tetragonal Li2GaAlSe4 (space group I-4, tetragonal) (at 300 K) was studied in r2SCAN meta-GGA, where its median free path (heat carriers) equals 130 nm, its median speed (heat carriers) equals 2.2 km/s and its median lifetime (heat carriers) equals 51 ps.

Within r2SCAN+rVV10, tetragonal BaSr3Bi2O (space group I4mm, tetragonal) (at 600 K) is found to have a median speed (heat carriers along the worst direction) of 1.5 km/s and a median lifetime (heat carriers along the worst direction) of 16 ps.

Hole-type charge carriers in rhombohedral Sr3InRhO6 (space group R-3c, rhombohedral) was studied in r2SCAN with spin–orbit coupling, where its Seebeck coefficient at 600 K (doping 1e+18 per cm³) equals 790 μV/K, its Seebeck coefficient at 600 K (doping 1e+19 per cm³) equals 592 μV/K, its Seebeck coefficient at 600 K (doping 1e+20 per cm³) equals 394 μV/K and its Seebeck coefficient at 600 K (doping 1e+21 per cm³) equals 193 μV/K.

Within HSE06 with spin–orbit coupling, holes in Sr2V2O7 (space group C2/m) is found to have a Seebeck coefficient at 300 K (doping 1e+18 per cm³) of 664 μV/K, a Seebeck coefficient at 300 K (doping 1e+19 per cm³) of 466 μV/K, a Seebeck coefficient at 300 K (doping 1e+20 per cm³) of 273 μV/K and a Seebeck coefficient at 300 K (doping 1e+21 per cm³) of 115 μV/K.

Within r2SCAN meta-GGA, orthorhombic SrPbGeO4 (space group P212121, orthorhombic) is found to have a hole Frohlich coupling of 6.13 and a mean longitudinal polar phonon of 44 meV.

cubic Zn4P6ON12 (space group I-43m, cubic) was studied in r2SCAN meta-GGA, where its hole Frohlich coupling equals 2.67, its hole polaron binding equals 237 meV and its mean longitudinal polar phonon equals 85 meV.

Within r2SCAN meta-GGA, tetragonal ZnBeGe2N4 (space group I-4, tetragonal) (at 600 K) is found to have a frequency below which heat is carried in 100 nm grains (50%) of 124 cm-1 and a frequency below which heat is carried in 100 nm grains (90%) of 221 cm-1.

AgZn2GaS4 (space group I-42m) (at 600 K) was studied in r2SCAN meta-GGA, where its lattice thermal conductivity (a) equals 2.1 W/(m K), its lattice thermal conductivity (b) equals 2.1 W/(m K) and its lattice thermal conductivity (c) equals 1.8 W/(m K).

BaAuAl2 (space group Cmcm) was studied in r2SCAN meta-GGA, where its resistivity at 300 K equals 26.0 μΩ cm.

Within r2SCAN+rVV10 and r2SCAN, orthorhombic ordered CdSe0.25S0.75 (space group Pmn21, orthorhombic) is found to have a largest shear thickness coupling k2 of 5.7 %, a largest clamped film e31f of 0.47 C/m² and a largest harvesting figure of 2.6 GPa.

Within r2SCAN and r2SCAN+rVV10, triclinic SrSb2F12 (space group P-1, triclinic) is found to have a highest polar longitudinal frequency of 725 cm-1.

Electrons in SrZr2F10 (space group C2/c) was studied in HSE06 with spin–orbit coupling, where its highest power factor over relaxation time (300 K) equals 6.7 ×10¹⁰ W/(m K² s), its highest power factor over relaxation time (600 K) equals 12 ×10¹⁰ W/(m K² s) and its highest power factor over relaxation time (900 K) equals 14 ×10¹⁰ W/(m K² s).

Within r2SCAN+rVV10, hexagonal Hg3AsS4Cl (space group P63mc, hexagonal) is found to have a mean on site force constant (Hg) of 79 N/m, a mean on site force constant (As) of 182 N/m, a mean on site force constant (S) of 131 N/m and a mean on site force constant (Cl) of 31 N/m.

Within HSE06 with spin–orbit coupling, negative charge carriers (e⁻) in orthorhombic U2SiO8·2H2O (space group Fddd, orthorhombic) (remark: The electrons are so heavy that they may hop rather than move in bands, which the calculation assumes) is found to have a Seebeck coefficient at 600 K (doping 1e+18 per cm³) of -819 μV/K, a Seebeck coefficient at 600 K (doping 1e+19 per cm³) of -621 μV/K, a Seebeck coefficient at 600 K (doping 1e+20 per cm³) of -422 μV/K and a Seebeck coefficient at 600 K (doping 1e+21 per cm³) of -223 μV/K.

Within r2SCAN meta-GGA, orthorhombic KMoO2(AsO4) (space group Pnma, orthorhombic) (at 300 K) is found to have a median speed (heat carriers along the worst direction) of 1.8 km/s and a median lifetime (heat carriers along the worst direction) of 3.1 ps.

Hole-type charge carriers in orthorhombic NaCdVO4 (space group Cmcm, orthorhombic) was studied in r2SCAN with spin–orbit coupling, where its Seebeck coefficient at 600 K (doping 1e+18 per cm³) equals 728 μV/K, its Seebeck coefficient at 600 K (doping 1e+19 per cm³) equals 530 μV/K, its Seebeck coefficient at 600 K (doping 1e+20 per cm³) equals 339 μV/K and its Seebeck coefficient at 600 K (doping 1e+21 per cm³) equals 181 μV/K.